{"formula": "β-Si₃N₄(0001) (NH₂: 6.0 nm⁻², NH: 6.0 nm⁻²)", "case": "band of the antisymmetric N-H stretch of weakly hydrogen-bonded NH2 bonded to Si (one mode per cell) at the reacting site after the step N-H* + N-Hf(NH2)3* → (N)2Hf(NH2)2* + NH3 (earlier: HfCl4 binds at N-H and loses Cl as HCl, then NH3 replaces the grafted group's Cl with NH2, releasing HCl (three times)), lateral cell size 1.5 nm²", "xc": "r2SCAN+rVV10", "remark": "such values missed their lab check in r2SCAN+rVV10; the product may have lower forms; rough for a hydrogen-bonded group", "Morse-corrected vibrational frequency [cm-1]": 3457}
{"formula": "gaseous GaCl2(NSi2H6)", "case": "name: dichloro(disilylamido)gallium", "xc": "binary-encounter-Bethe (BEB) theory on G0W0 levels//ωB97X-D3(BJ)", "remark": "not checked against measurements", "electron-impact TICS at 100 eV [Å²]": 18.6, "electron-impact TICS at 200 eV [Å²]": 14.6, "electron-impact TICS at 500 eV [Å²]": 8.61, "electron-impact TICS at 1000 eV [Å²]": 5.28}
{"formula": "HfZrO4", "sg": "Pc", "case": "Au on Hf's site, net spin 1 μB at charge -2 and 0 μB at charge -3", "xc": "r²SCAN", "remark": "it has rearranged away from the named sites; one vibration describes it poorly; the host also self-traps holes; such barriers missed their lab check, and real ones can be far lower", "classical hole-capture energy barrier from the crossing of the configuration-coordinate curves, initial charge -3 [eV]": 0.67, "Marcus barrier for valence-band hole capture by the -3 charge state [eV]": 0.25}
{"formula": "zincblende SiGe", "sg": "F4̄3m", "case": "Mn interstitial, chemically ordered alloy, most stable configuration on the diffusion path", "xc": "r²SCAN", "remark": "not checked against measurements", "minimum principal component of the elastic dipole tensor for q = 0 (positive = expansive) [eV]": 1.8, "P_2 (q = 0), elastic dipole tensor eigenvalue with P_1 ≤ P_2 ≤ P_3 (positive for expansion) [eV]": 1.8, "largest principal value of the elastic dipole tensor in charge state 0 (positive for lattice expansion) [eV]": 4.2}
{"formula": "H_i defect in amorphous Sn-Zn oxide, cation ratio Sn:Zn = 1:2", "case": "structure 3, 154 atoms per cell", "xc": "r²SCAN", "remark": "a learned potential made the glass; the activation energy is too high, to judge by measurements on In-Ga-Zn oxides", "long-range E_m from the lowest-energy site in the +1 charge state [eV]": 1.18}
{"formula": "zinc-blende GaAs", "sg": "F-43m", "case": "interstitial Si, neutral", "xc": "r2SCAN + T-matrix and Boltzmann transport", "remark": "this method missed its lab check; its structure depends on the supercell's size", "critical defect concentration for a 10% drop in κ_L at room temperature [cm^-3]": 2.5e+18, "critical defect concentration for a 50% drop in κ_L at room temperature [cm^-3]": 4.2e+19}
{"formula": "W(110) with 0.9×10¹⁴ F/cm² on its terrace", "case": "etch step *WOF2 + *F → WOF3(g) (the W is an adatom, and takes F from the terrace), lateral cell area of 1.13 nm²", "xc": "RPBE//r2SCAN+rVV10", "remark": "not checked against measurements; the saddle may be that of another motion", "activation energy [eV]": 0.53, "reverse barrier height referenced to the adsorbed products [eV]": 0.36}
{"formula": "alpha-aluminium oxide", "case": "Fe interstitial, most stable configuration of each charge state", "xc": "r²SCAN", "remark": "the supercell may bias an open shell's anisotropy; not checked against measurements", "lowest principal value of the defect elastic dipole, q = +3, Fermi energy at the valence-band maximum (expansion positive) [eV]": 7.7, "intermediate principal value of the elastic dipole tensor (positive = expansive) for charge state +3, Fermi level at the VBM [eV]": 7.7, "largest principal value of the elastic dipole tensor in charge state +3 with the Fermi level at the VBM (positive for lattice expansion) [eV]": 47.2}
{"formula": "amorphous InGaZnO₄ with a low mass density of 5.24 g cm⁻³", "case": "Zn atom (neighbours O at 1.88, 1.89 and 1.93 Å; nearest metal Ga at 3.07 Å; 2.64 Å from the defect) at an O vacancy (charge +2; the missing O was bonded to 1 In, 1 Ga and 1 Zn; nearest metals Ga at 2.4 Å, In at 2.5 Å, Zn at 2.6 Å, Ga at 2.8 Å and Zn at 3.3 Å)", "xc": "r²SCAN", "remark": "such values missed their lab check; a learned potential made the glass", "⁶⁷Zn quadrupole coupling C_Q (eQV_zz/h) [MHz]": 55.7, "asymmetry η_Q of the quadrupole coupling tensor": 0.13}
{"formula": "reaction of the F⁻ anion with Y(OH)₂(H₂O)–OY(OH)₂(H₂O) (model compound for Y₂O₃) that cleaves the Y–O linkage in water", "case": "with 3 extra explicit water molecules and 1 M etchant, route where the new group first attaches to the metal", "xc": "ωB97M-V/SMD//B3LYP-D4", "remark": "this method missed its lab check; rough, as its top isn't a saddle; the metal has fewer neighbors than in many solids, so may react far more easily than its film; the metal may hold too few waters; ωB97M-V's barriers on metals are below measured ones; forms with a further bridge, which can be much lower, were left out", "in vacuo electronic energy contribution to the free energy of activation at 25 °C [kJ/mol]": 62.7, "implicit-solvent correction to the activation free energy at 25 °C [kJ/mol]": -23.6, "zero-point energy contribution to the Gibbs free energy of activation at 25 °C [kJ/mol]": -5.8, "thermal enthalpy contribution to the Gibbs free energy of activation at 25 °C [kJ/mol]": 3.2, "activation entropy term −TΔS‡ at 25 °C [kJ/mol]": -7.4}
{"formula": "amorphous TiSi2O6", "case": "one triplet O2 molecule", "xc": "transition-state theory on r2SCAN on r2SCAN+rVV10 geometries", "remark": "not checked against measurements; a learned potential made the glass; the search can miss sites where the gas takes an electron or reacts; uncertain by an order of magnitude or more; a real film may be far more permeable", "log10 P (P in mol m⁻¹ s⁻¹ Pa⁻¹, dilute gas, 25 °C, median of 5 cells)": -32.4, "log10 P (P in mol m⁻¹ s⁻¹ Pa⁻¹, dilute gas, 200 °C, median of 5 cells)": -26.2, "log10 P (P in mol m⁻¹ s⁻¹ Pa⁻¹, dilute gas, 400 °C, median of 5 cells)": -22.9, "log10 P (P in mol m⁻¹ s⁻¹ Pa⁻¹, dilute gas, 900 °C, median of 5 cells)": -19.5}
{"formula": "regular Si-Ge bond near the interface of SiO2 on Ge(001)", "case": "0.2 Å into the amorphous SiO2 from interface 2, total charge +1, reaction: Si-H-Ge → Si-Ge + H on a nearby anion", "xc": "r²SCAN", "remark": "one path at one site in one model; an end point may not be fully relaxed; more than one step, with one saddle converged; the path dips below its end; the products have a lower arrangement; only H's modes are counted; not checked against measurements", "zero-point vibrational energy (ZPVE) correction to the forward barrier height, with H [eV]": -0.067, "change in forward barrier height due to zero-point energy, deuterated [eV]": -0.048, "zero-point correction to the reverse barrier with hydrogen [eV]": -0.124, "zero-point vibrational energy correction to the reverse activation barrier, deuterium isotope [eV]": -0.088, "ZPE correction to the reaction energy (H) [eV]": 0.056, "ΔE_ZPE (reaction, D) [eV]": 0.040}
{"formula": "surface-fluorinated (1̄11)-oriented monoclinic HfO₂ (fluorine areal density 18.3 nm⁻²)", "case": "C atom (bonded to H and 2 C, and to Hf of the surface) of intact adsorbed MgCp2, at a coverage of 0.76/nm²", "xc": "r2SCAN ΔSCF on r2SCAN+rVV10 geometries", "remark": "its lab check passed, but had no case like this; the surface is metastable, as it has a lower form; partly dissociated, with a bond stretched by over 18%; a bond of the surface opens", "binding energy E_b of the carbon 1s level with respect to the vacuum level of the surface without adsorbates (calibrated to one measured line) [eV]": 291.23}
{"formula": "Pt diffusion in bulk fcc Rh", "xc": "RPBE", "remark": "the same calculation in r2SCAN missed its lab check", "migration energy of the substitutional platinum–rhodium vacancy complex [eV]": 1.77}
{"formula": "diamond-cubic germanium", "sg": "Fd3̄m", "case": "complex of substitutional N and substitutional B, C3v-symmetric defect of charge 0, computed at the measured unit-cell dimensions", "xc": "r²SCAN", "⟨d(N–Ge)⟩ (defect N, 3 neighbors, 64-site cell, 1 k-point) [Å]": 1.964, "⟨d(B–Ge)⟩ (defect B, 3 neighbors, 64-site cell, 1 k-point) [Å]": 2.076, "net integrated spin magnetization [μ_B]": 0}
{"formula": "α-cristobalite SiO2(101) with 4.9 single silanols per nm²", "case": "Cl atom (in ClGa; bonded to Ga; accepting an H bond from O) of the adsorbed product of the step O-GaCl2* + H → O-GaCl* + HCl (earlier: GaCl3 monomer binds at O-H and loses Cl as HCl), coverage 0.61 per nm²", "xc": "HSE06 ΔSCF on r2SCAN+rVV10 geometries", "remark": "its lab check passed, but had no case like this; the product may have lower forms", "binding energy E_b of the chlorine 2p3/2 level with respect to the vacuum level of the surface without adsorbates (calibrated to one measured line) [eV]": 204.75}